{"formula": "*Hf(NH2)I → *Hf(NH)I + *H on the Hf/N-terminated HfN(100) facet", "xc": "rev-vdW-DF2", "remark": "the program warned about an electronic state; the barrier may be too low, as DFT didn't follow the whole path", "N-H distance in the transition state (breaking bond) [Å]": 1.40, "magnitude of the transition state's imaginary frequency (rigid slab) [cm-1]": 1312, "net Bader charge on the adsorbate in the transition state [e]": -0.41, "zero-point correction to the forward barrier [eV]": -0.16}
{"formula": "transfer of one hydrogen atom from adsorbed HN(CH3)2 to the Mo/N-terminated β-Mo2N(001) surface to leave adsorbed N(CH3)2", "xc": "rev-vdW-DF2", "N-H distance in the transition state (breaking bond) [Å]": 1.54, "magnitude of the transition state's imaginary frequency (rigid slab) [cm-1]": 1268, "net Bader charge on the adsorbate in the transition state [e]": -0.44, "zero-point correction to the forward barrier [eV]": -0.28}